Calculated properties

r²SCAN+rVV10 run on Ag2CdGeTe2Se2 [C2] finished: E_f = -0.25 eV/atom
r²SCAN+U, with HSE06's ε∞ run on TlMnF4 [C2/c, #15] finished: static dielectric constant ε_0 = 14.0
r2SCAN run on KPbBP2O8 [Cc, #9] finished: shear modulus G = 18 GPa, E = 49 GPa
r²SCANh run on magnesium zirconium trioxide [R3c, #161] finished: calculated lowest direct bandgap = 6.26 eV, calculated band-gap energy (incl. SOC) = 6.24 eV, crystallographic density D_x = 4.76 g cm⁻³, decomposition energy ΔE_d (compound minus competing phases) = 50 meV atom⁻¹
r2SCAN run on BaAg(SO4)2 [C2/m, #12] finished: lowest optical phonon frequency at Γ = 54 1/cm
r²SCAN+rVV10 run on NbRhP [Pnma, #62] finished: shear modulus G = 94 GPa, E = 250 GPa
PBEsol run on (110) CoAl6 surface [Cmcm, #63], without spin polarization finished: specific surface energy = 1.13 J m⁻²
HSE06 run on ScIn3S6 [I41/amd] finished: calculated band gap E_g = 1.78 eV